wurtzite AlN, Si(Al)–B(Al) center / hybrid DFT (HSE06) (remark: shallow levels aren't counted) / highest stable charge 2 e / lowest stable charge -1 e
BaSi₀.₅Ge₀.₅O₃ [P2₁2₁2₁], randomly substituted solid solution / DFT (r2SCAN) / energy of formation -2.85 eV per atom
beta-LaS₂, F(S) defect, site 4c at 0.1 0.25 0.66, in the growth that favours it most / r2SCAN with HSE06 band edges / formation energy with Fermi level at valence band top (charge +1) 0.57 eV / formation energy with Fermi level at valence band top (charge 0) 1.61 eV / formation energy with Fermi level at valence band top (charge -1) 2.37 eV
Ba₂Ge₄Ni₅(20-1) surface [C2/m], outermost layer Ni, subsurface Ba / DFT (r2SCAN) / outer atoms move out from slab middle (Ni) -0.23 Å